How well do first-principles methods describe strontiohurlbutite (SrBe2(PO4)2)?

### Density
| source | value | notes |
|---|---|---|
| experiment | 3.244 g/cm³ | strontiohurlbutite, calculated from X-ray cell, X-ray diffraction |
| DFT-r2SCAN | 3.24 g/cm³ | calculated |